DFT results

Compound  Functional  Remark  Result
amorphous La0.9Y0.1O1.09N0.27 on 4H-SiC  r²SCAN with hybrid band edges  a learned potential made the glass  valence band offset (barrier for holes from the semiconductor into the insulator) 0.291 eV
AuPt gate on HfO<sub>2</sub>  r²SCAN with HSE06 band edges  a learned potential made the glass; doubtful  barrier height Φ<sub>Bp</sub> 2.80 eV
AlBa gate on Al<sub>2</sub>O<sub>3</sub>  r²SCAN with HSE06 band edges  a learned potential made the glass; doubtful  barrier height Φ<sub>Bp</sub> 5.10 eV
InTa gate on HfO<sub>2</sub>  r²SCAN with HSE06 band edges  a learned potential made the glass; doubtful  barrier height Φ<sub>Bp</sub> 3.82 eV